Computed values

When amorphous Sn45Zn23Ge21Si11 oxide is calculated with r2SCAN+rVV10 (remark: a learned potential made the glass), the harmonic phonon specific heat at 500 K is 0.525 J/g·K and the harmonic phonon specific heat at 600 K is 0.545 J/g·K.

When amorphous C83Si17 at 2.318 g/cm³ is calculated with r2SCAN+rVV10 (remark: a learned potential made the glass), the harmonic phonon specific heat at 100 K is 0.176 J/g·K, the harmonic phonon specific heat at 150 K is 0.339 J/g·K, the harmonic phonon specific heat at 200 K is 0.500 J/g·K, the harmonic phonon specific heat at 250 K is 0.648 J/g·K, the harmonic phonon specific heat at 300 K is 0.780 J/g·K and the harmonic phonon specific heat at 400 K is 0.997 J/g·K.

We ran r2SCAN+rVV10 on amorphous (In2O3)0.515(ZnO)0.485 (remark: a learned potential made the glass) and found that its harmonic phonon specific heat at 500 K is 0.445 J/g·K and its harmonic phonon specific heat at 600 K is 0.456 J/g·K.

When amorphous Sn15Ge20As30Te35 is calculated with r2SCAN+rVV10 (remark: a learned potential made the glass), the harmonic phonon specific heat at 500 K is 0.247 J/g·K and the harmonic phonon specific heat at 600 K is 0.248 J/g·K.

We ran r2SCAN+rVV10 on amorphous Ge26As15Se59 (remark: a learned potential made the glass) and found that its harmonic phonon specific heat at 500 K is 0.318 J/g·K and its harmonic phonon specific heat at 600 K is 0.320 J/g·K.

When amorphous (HfO2)0.636(ZrO2)0.227(La2O3)0.108(Y2O3)0.028 is calculated with r2SCAN+rVV10 (remark: a learned potential made the glass), the harmonic phonon specific heat at 500 K is 0.362 J/g·K and the harmonic phonon specific heat at 600 K is 0.373 J/g·K.

When amorphous Ge40Te60 (at.%) is calculated with r2SCAN+rVV10 (remark: a learned potential made the glass), the harmonic phonon specific heat at 100 K is 0.188 J/g·K, the harmonic phonon specific heat at 150 K is 0.211 J/g·K, the harmonic phonon specific heat at 200 K is 0.221 J/g·K, the harmonic phonon specific heat at 250 K is 0.226 J/g·K, the harmonic phonon specific heat at 300 K is 0.229 J/g·K and the harmonic phonon specific heat at 400 K is 0.232 J/g·K.

We ran DFT-r2SCAN on amorphous Fe44Co36B20 (remark: a learned potential made the glass) and found that its harmonic phonon specific heat at 100 K is 0.231 J/g·K, its harmonic phonon specific heat at 150 K is 0.329 J/g·K, its harmonic phonon specific heat at 200 K is 0.387 J/g·K, its harmonic phonon specific heat at 250 K is 0.423 J/g·K, its harmonic phonon specific heat at 300 K is 0.448 J/g·K and its harmonic phonon specific heat at 400 K is 0.476 J/g·K.

When amorphous (La2O3)0.331(Ta2O5)0.244(GeO2)0.425 is calculated with r2SCAN+rVV10 (remark: a learned potential made the glass), the harmonic phonon specific heat at 100 K is 0.160 J/g·K, the harmonic phonon specific heat at 150 K is 0.226 J/g·K, the harmonic phonon specific heat at 200 K is 0.276 J/g·K, the harmonic phonon specific heat at 250 K is 0.313 J/g·K, the harmonic phonon specific heat at 300 K is 0.340 J/g·K and the harmonic phonon specific heat at 400 K is 0.376 J/g·K.

We ran DFT-r2SCAN on amorphous Co60Ni12B28 (remark: a learned potential made the glass) and found that its harmonic phonon specific heat at 500 K is 0.512 J/g·K and its harmonic phonon specific heat at 600 K is 0.522 J/g·K.

We ran DFT-r2SCAN on amorphous Fe59Co21P20 (remark: a learned potential made the glass) and found that its harmonic phonon specific heat at 100 K is 0.246 J/g·K, its harmonic phonon specific heat at 150 K is 0.340 J/g·K, its harmonic phonon specific heat at 200 K is 0.391 J/g·K, its harmonic phonon specific heat at 250 K is 0.420 J/g·K, its harmonic phonon specific heat at 300 K is 0.438 J/g·K and its harmonic phonon specific heat at 400 K is 0.458 J/g·K.

We ran DFT-r2SCAN on amorphous Fe86Hf8C6 (remark: a learned potential made the glass) and found that its harmonic phonon specific heat at 100 K is 0.213 J/g·K, its harmonic phonon specific heat at 150 K is 0.286 J/g·K, its harmonic phonon specific heat at 200 K is 0.325 J/g·K, its harmonic phonon specific heat at 250 K is 0.347 J/g·K, its harmonic phonon specific heat at 300 K is 0.360 J/g·K and its harmonic phonon specific heat at 400 K is 0.375 J/g·K.